Computed values

- AgGaTeSe in Cc, carriers: holes: HSE06 with spin-orbit coupling where it matters, averaged at 300 K, over all directions mean hole mass in HSE06 0.40 mₑ